First-principles data

## LaAg2AlTe4 (I-42m)
r2SCAN results
ΔEf: -0.74 eV/atom